Calculated properties

1. Zn substituted for Cu at the (211) twin boundary of the θ phase CuAl2, 1.36 solute atoms per nm²: LAK + Landauer transport (remark: the same calculation in r2SCAN missed its lab check on pure metals' clean boundaries; may include another fault beside the boundary; may not be converged) segregation-induced change in GB specific resistance 0.007 fΩ m², specific resistance (resistance × area) 0.955 fΩ m², mean electron reflection probability 47.1 %, Landauer conductance per unit cross-sectional area 0.4932 ×10¹⁵ S/m²
2. Si at the Σ3 (111)[1-10] symmetric tilt grain boundary in bcc W, interstitial, 2.87 solute atoms per nm²: PBEsol with spin–orbit coupling + Landauer transport (remark: the same calculation in r2SCAN missed its lab check on pure metals' clean boundaries; may not be converged) segregation-induced change in GB specific resistance -0.070 fΩ m², specific resistance (resistance × area) 1.38 fΩ m², mean electron reflection probability 52.2 %, Landauer conductance per unit cross-sectional area 0.3789 ×10¹⁵ S/m²
3. W on the Si site at the Σ9 (221)[1-10] symmetric tilt GB in CaF₂-type CoSi2, 0.79 solute atoms per nm²: LAK + Landauer transport (remark: the same calculation in r2SCAN missed its lab check on pure metals' clean boundaries; may not be converged) segregation-induced change in GB specific resistance 0.6 fΩ m², specific resistance (resistance × area) 2.65 fΩ m², mean electron reflection probability 68.1 %, Landauer conductance per unit cross-sectional area 0.2569 ×10¹⁵ S/m²
4. ruthenium at a Σ5 (001) twist grain boundary in face-centered cubic iridium, substituting for Ir, 1.35 solute atoms per nm²: PBEsol + Landauer transport (remark: the same calculation in r2SCAN missed its lab check on pure metals' clean boundaries; may not be converged) segregation-induced change in GB specific resistance 0.014 fΩ m², specific resistance (resistance × area) 0.615 fΩ m², mean electron reflection probability 55.7 %, Landauer conductance per unit cross-sectional area 0.9049 ×10¹⁵ S/m²
5. Mg at the (11-21)[1-100] symmetric tilt boundary in hexagonal close-packed Ru, substituting for Ru, 1.19 solute atoms per nm²: LAK + Landauer transport (remark: the same calculation in r2SCAN missed its lab check on pure metals' clean boundaries; may not be converged) segregation-induced change in GB specific resistance 0.109 fΩ m², specific resistance (resistance × area) 0.507 fΩ m², mean electron reflection probability 44.3 %, Landauer conductance per unit cross-sectional area 0.8736 ×10¹⁵ S/m²
6. O at the Σ3 (112) symmetric tilt boundary with a [1-10] tilt axis in fcc aluminum, interstitial, 5.12 solute atoms per nm²: PBEsol + Landauer transport (remark: the same calculation in r2SCAN missed its lab check on pure metals' clean boundaries; the solute changed the boundary's structure; may not be converged) segregation-induced change in GB specific resistance 0.237 fΩ m², specific resistance (resistance × area) 0.533 fΩ m², mean electron reflection probability 44.3 %, Landauer conductance per unit cross-sectional area 0.8325 ×10¹⁵ S/m²
7. Mn-doped Σ9 (221)[1-10] symmetric tilt grain boundary in fcc Rh, substituting for Rh, 1.15 solute atoms per nm²: r2SCAN + Landauer transport (remark: this method missed its lab check on pure metals' clean boundaries; what a magnetic solute adds depends strongly on the functional; may not be converged) segregation-induced change in GB specific resistance 0.042 fΩ m², specific resistance (resistance × area) 0.446 fΩ m², mean electron reflection probability 50.1 %, Landauer conductance per unit cross-sectional area 1.124 ×10¹⁵ S/m²
8. Ru at the grain boundary of a Σ3 (110) twist bicrystal of bcc Mo, substituting for Mo, 1.19 solute atoms per nm²: r2SCAN + Landauer transport (remark: this method missed its lab check on pure metals' clean boundaries; may not be converged) segregation-induced change in GB specific resistance -0.009 fΩ m², specific resistance (resistance × area) 0.751 fΩ m², mean electron reflection probability 46.5 %, Landauer conductance per unit cross-sectional area 0.6191 ×10¹⁵ S/m²
9. W at the fcc Cu Σ27 (115) symmetric tilt boundary about [1-10], substituting for Cu, 3.01 solute atoms per nm²: r2SCAN + Landauer transport (remark: this method missed its lab check on pure metals' clean boundaries; may depend on the cell's size; may not be converged) segregation-induced change in GB specific resistance 0.41 fΩ m², specific resistance (resistance × area) 0.531 fΩ m², mean electron reflection probability 37.5 %, Landauer conductance per unit cross-sectional area 0.7060 ×10¹⁵ S/m²
10. Mn_Al defect at the Σ9 (221)[1-10] symmetric tilt GB in CsCl-type RuAl, 3.75 solute atoms per nm²: r2SCAN + Landauer transport (remark: this method missed its lab check on pure metals' clean boundaries; the solute hardly binds there; the solute's site lies off the boundary plane; what a magnetic solute adds depends strongly on the functional; may not be converged) segregation-induced change in GB specific resistance 0.317 fΩ m², specific resistance (resistance × area) 1.17 fΩ m², mean electron reflection probability 61.7 %, Landauer conductance per unit cross-sectional area 0.5284 ×10¹⁵ S/m²
11. ruthenium occupying aluminum sites at a Σ7 (321)/[-111] symmetrical tilt boundary in NiAl with the CsCl structure, 1.09 solute atoms per nm²: LAK + Landauer transport (remark: the same calculation in r2SCAN missed its lab check on pure metals' clean boundaries; may not be converged) segregation-induced change in GB specific resistance 0.188 fΩ m², specific resistance (resistance × area) 0.978 fΩ m², mean electron reflection probability 50.5 %, Landauer conductance per unit cross-sectional area 0.5162 ×10¹⁵ S/m²
12. Co replacing Ni at a (111) twin boundary in NiSi (MnP-type), 2.63 solute atoms per nm²: r2SCAN + Landauer transport (remark: this method missed its lab check on pure metals' clean boundaries; the solute hardly binds there; the solute's site lies off the boundary plane; may not be converged) segregation-induced change in GB specific resistance 0.11 fΩ m², specific resistance (resistance × area) 1.66 fΩ m², mean electron reflection probability 50.4 %, Landauer conductance per unit cross-sectional area 0.3037 ×10¹⁵ S/m²